Computed values

According to r2SCAN+rVV10//rev-vdW-DF2, formation of cyclo[C(CH₂CH₃)CH₂CH₂CH₂CH₂CH]* and H* from cyclo[C(CH₂CH₃)CH₂CH₂CH₂CH₂CH₂]* on the Ru(101̄1) facet (remark: the same calculation in rev-vdW-DF2 missed its lab check) has an activation barrier relative to the adsorbed reactant of 0.14 eV.

According to optB88-vdW//rev-vdW-DF2, CH₃O* → HCHO* + H* on Mo(110) (remark: the same calculation in rev-vdW-DF2 missed its lab check) has an activation barrier relative to the adsorbed reactant of 0.96 eV.